BLYP run on cubic TiPtCu4 in F-43m, #216, +4.5% shear strain between [110] and [001] finished: density of states within about 0.2 eV of the Fermi level = 0.361 states/eV per atom